{"formula": "CoSi2", "sg": "Fm-3m", "case": "Ir on Si's site", "xc": "DFT (r2SCAN)", "remark": "not checked against measurements", "formation energy relative to the most stable Ir site in the extreme Co-rich limit, where a native defect has zero formation energy [eV]": 1.21, "formation energy relative to the most stable Ir site in the extreme Si-rich limit, where a native defect has zero formation energy [eV]": 2.62, "relative formation energy of Ir (most stable site = 0) at chemical potentials midway between the two limits [eV]": 1.91}
{"formula": "CoSi", "sg": "P2_13, cubic", "case": "Ir_Si defect", "xc": "RPBE", "remark": "not checked against measurements; it's magnetic in only some functionals", "formation energy relative to the most stable Ir site in the extreme Co-rich limit, where a native defect has zero formation energy [eV]": 0.49, "formation energy relative to the most stable Ir site in the extreme Si-rich limit, where a native defect has zero formation energy [eV]": 3.94, "relative formation energy of Ir (most stable site = 0) at chemical potentials midway between the two limits [eV]": 2.21}
{"formula": "AlRu", "sg": "Pm-3m, cubic", "case": "Ir_Al defect", "xc": "RPBE", "remark": "not checked against measurements; it's magnetic in only some functionals", "formation energy relative to the most stable Ir site in the extreme Ru-rich limit, where a native defect has zero formation energy [eV]": 0.81, "formation energy relative to the most stable Ir site in the extreme Al-rich limit, where a native defect has zero formation energy [eV]": 2.89, "relative formation energy of Ir (most stable site = 0) at chemical potentials midway between the two limits [eV]": 1.85}